DFT results

At the HSE06 level, amorphous Si-Y-Ti-Sc-O-N (cation ratio Si:Y:Ti:Sc = 42:41:9:8, N/(N+O) = 0.23) (remark: a learned potential made the glass) shows a calculated bandgap with tail states of 3.876 eV.
According to HSE06, amorphous Si-Al-O-N (cation ratio Si:Al = 79:21, N/(N+O) = 0.35) (remark: a learned potential made the glass) has a calculated bandgap with tail states of 4.512 eV.